Simulation summary

Within HISS, the (100) surface of Pb4CdS5 (Immm) (4.1 Å film) (remark: doubtful: the cells may differ in a second way, such as a distortion that only some of them made, so their differences needn't come from the stated change) is found to have an electron affinity of 2.87 eV.
Within SCAN+rVV10, the (001) facet of orthorhombic Pb2CdTe3 (#71) (thickness t = 6.6 Å) is found to have a work function of 4.44 eV.
A Ga-on-Cd substitution in orthorhombic CdZn2S3 (#44) (sublattice concentration 1/5) was studied in DFT-HSE06, where its calculated widest gap near the Fermi level equals 2.407 eV and its calculated gap between filled and empty levels equals 0.000 eV.
monoclinic La5Pt2 (#15) was studied in DFT-PBEsol, where its density of states within about 0.4 eV of the Fermi level equals 1.159 states/eV per atom.
Within DFT-PBEsol, monoclinic La3Co2Ni4 (#12) (remark: without LO-TO splitting) is found to have a top optical phonon of 283 cm-1.
Within DFT-r2SCAN, the (010) facet of monoclinic Ba2SrWO6 (#12) (thickness t = 6.0 Å) is found to have a surface energy of 0.86 J/m2.
Within vdW-DF-C09, monoclinic TiAlMo12 (#10) is found to have a density of states within about 0.4 eV of the Fermi level of 0.629 states/eV per atom.
Within DFT-PBEsol, monoclinic Ti4Mo3 (#12) (remark: without LO-TO splitting) is found to have a top optical phonon of 265 cm-1.
A neutral As interstitial in AuAsTe (Pnma) (24-atom cell, from the pure elements) was studied in revTPSS (remark: doubtful: it includes the strain energy of another functional's geometry), where its defect formation energy equals 0.56 eV.
A Zn-on-Ge substitution in tetragonal BaMgAgGe2 (#119) (sublattice concentration 1/18) was studied in DFT-r2SCAN, where its density of states within about 0.4 eV of the Fermi level equals 0.274 states/eV per atom.
Within DFT-HSE06, BaAuAgGe2 (I-4m2) is found to have a density of states within about 0.4 eV of the Fermi level of 0.308 states/eV per atom.
Within MS-PBEl, the (100) facet of tetragonal CaMgSb (#139) (thickness t = 4.4 Å) (remark: doubtful: it includes the strain energy of another functional's geometry) is found to have a surface energy of 0.69 J/m2.
An Ag-on-In substitution (11-fold site) in hexagonal BaAu4In6 (#187) (sublattice concentration 1/18) was studied in TM, where its density of states within about 0.4 eV of the Fermi level equals 0.366 states/eV per atom.
Within r2SCAN+rVV10, neutral interstitial Fr in trigonal FrMnO6At (#149) (vs. pure elements, 27 atoms/cell) (remark: not the ground state; doubtful: it includes the strain energy of another functional's geometry) is found to have a defect formation energy of -2.60 eV.
The (101) facet of tetragonal TaCo4Al5 (#123) (thickness t = 8.3 Å) was studied in r2SCAN-L, where its calculated band gap equals 0.00 eV.
In the lab, bulk CaSiN2 (orthorhombic, Pbca) shows an optical gap of 4.16 eV (powder, diffuse reflection spectrum). Within HSEsol, the (110) facet of tetragonal CaSiN2 (#122) (thickness t = 5.5 Å) is found to have a calculated band gap of 3.41 eV.